Calculated properties

Formula & System & Functional & Remark & Result \\
\hline
dissociation of adsorbed Rh(CH$_2$CHCH$_2$)$_3$ to adsorbed Rh(CH$_2$CHCH$_2$)$_2$ and CH$_2$CHCH$_2$ on the Rh(111) surface with NH preadsorbed at a coverage of 3.8 nm⁻² & lateral cell area: 1.57 nm² & harmonic transition-state theory on r2SCAN+rVV10//rev-vdW-DF2 & the same calculation in rev-vdW-DF2 missed its lab check on clean surfaces' barriers; only an estimate, as no saddle converged; the slab's lower magnetic state isn't used; may be too fast, as any rise to the separated fragments isn't counted & log10 of the forward rate constant in s⁻¹ (200 °C) 8.5; log10 of the forward rate constant in s⁻¹ (300 °C) 9.3; log10 of the forward rate constant in s⁻¹ (400 °C) 9.9 \\
the reaction AlCl* → Al* + Cl* on Mo(111) & - & harmonic transition-state theory on optB88-vdW//rev-vdW-DF2 & the same calculation in rev-vdW-DF2 missed its lab check on barriers & log10 of the forward rate constant in s⁻¹ (200 °C) 11.5; log10 of the forward rate constant in s⁻¹ (300 °C) 11.7; log10 of the forward rate constant in s⁻¹ (400 °C) 11.8; log10 of the backward rate constant in s⁻¹ (300 °C, per site at unit coverages) 8.4; log10 of the reaction probability per collision from the gas (300 °C) 0.0 \\
N$_2$* → 2 N* on Ru(10$\bar{1}$1) & - & harmonic transition-state theory on rev-vdW-DF2 & this method missed its lab check on barriers & log10 of the forward rate constant in s⁻¹ (200 °C) 4.3; log10 of the forward rate constant in s⁻¹ (300 °C) 5.8; log10 of the forward rate constant in s⁻¹ (400 °C) 6.9; log10 of the backward rate constant in s⁻¹ (300 °C, per site at unit coverages) -7.3; log10 of the reaction probability per collision from the gas (300 °C) -2.7 \\
elementary step CHCC(O)CHC* + * → CCHCO* + CHC* on Ir(211) & - & harmonic transition-state theory on RPBE//rev-vdW-DF2 & - & log10 of the forward rate constant in s⁻¹ (200 °C) -0.1; log10 of the forward rate constant in s⁻¹ (300 °C) 2.2; log10 of the forward rate constant in s⁻¹ (400 °C) 3.9; log10 of the backward rate constant in s⁻¹ (300 °C, per site at unit coverages) -3.6 \\